Simulation summary

Formula	Space group	Case	Method	Quadrupole coupling eQVzz/h of ²⁷Al [MHz]	Net spin on the atom (in its Voronoi cell) [electrons]
wurtzite AlN	P63mc	molybdenum incorporated on the aluminum sublattice, charge +1, spin 1, about C3v symmetry, nucleus: Al with 4 N at 1.89 to 1.91 Å, 3.22 Å from the atom with the most spin, mean of 3 alike	DD-PBE0 on HSE06 geometries	1.93	0.010